First-principles data

Within PBE, intermetallic W2AuAl5 (space group P4/mmm) (+1% isotropic strain within the (001) plane) (remark: doubtful) is found to have an electronic DOS in a window of about ±0.2 eV centered on the Fermi energy of 0.201 states/eV per atom.

Within r²SCAN, PtCoO2 (platinum cobalt oxide) (space group R-3m) (6 GPa) (remark: doubtful) is found to have an electronic DOS in a window of about ±0.2 eV centered on the Fermi energy of 0.108 states/eV per atom.

ThCr2Si2-type BaRu2As2 was studied in r²SCAN, where its electronic DOS in a window of about ±0.2 eV centered on the Fermi energy equals 0.328 states/eV per atom.

Within PBEsol, a two-dimensional structure of NbW2S6 (niobium tungsten sulfide) (biaxially strained in plane by +2%) is found to have an electronic DOS in a window of about ±0.2 eV centered on the Fermi energy of 0.294 states/eV per atom, a strain energy of 11.31 meV per atom and a mean in-plane stress (σ_xx + σ_yy)/2 (negative in compression) of 3.086 N/m.

arsenic monoselenide (space group Fm-3m) (in the unit cell of AsTe) was studied in MS2 (remark: doubtful), where its electronic DOS in a window of about ±0.2 eV centered on the Fermi energy equals 0.791 states/eV per atom and its average v_F equals 10.95 10⁵ m/s.

GeSi3C4 (space group R3m) (at 10 GPa) was studied in GFN1-xTB (tight binding), where its electronic DOS in a window of about ±0.2 eV centered on the Fermi energy equals 0.110 states/eV per atom.

HfZr4C2N3 (space group Cm) (-2.4% isotropic strain within the (001) plane) was studied in AM05, where its electronic DOS in a window of about ±0.2 eV centered on the Fermi energy equals 0.242 states/eV per atom.

rutile iridium oxide (uniaxial [001] strain of -4.5%, laterally clamped) was studied in PBEsol, where its electronic DOS in a window of about ±0.2 eV centered on the Fermi energy equals 0.443 states/eV per atom, its strain energy equals 46.54 meV per atom and its σ (uniaxial, tension positive) equals -31.82 GPa.